| crystal | case | functional | remark | surface-normal component of the infrared intensity per cell [km/mol] |
|---|---|---|---|---|
| α-cristobalite SiO2(101) with 4.9 Si-H per nm² | band of the Si-H stretch of SiH bonded to three O (8 modes per cell), 1.6 nm² cell | GGA-PBEsol | not checked against measurements | 230 |
| clean Si(100)-p(2×2) with buckled dimers | band of the rock of CH2 bonded to C and N (mixed with the rock of CH3 bonded to C; 4 modes per cell) at the reacting site after the step Hf(NEtMe)4 → Hf(NEtMe)3* + NEtMe*, 1.2 nm² per periodic cell | r2SCAN+rVV10 | not checked against measurements; this method's intensities are noisy on Si and Ge, and weak ones by twofold or more; the product may have lower forms | 2.7 |